When an O vacancy with added H near the interface of orthorhombic HfO2(100) on amorphous SiO2 (0.7 Å from interface 1, on the orthorhombic HfO2 side) is calculated with r2SCAN meta-GGA (remark: one site in one model; not checked against measurements), the binding energy (positive if bound) relative to interstitial H 6.1 Å into the orthorhombic HfO2 (Fermi level at the CBM of orthorhombic HfO2) is 0.45 eV.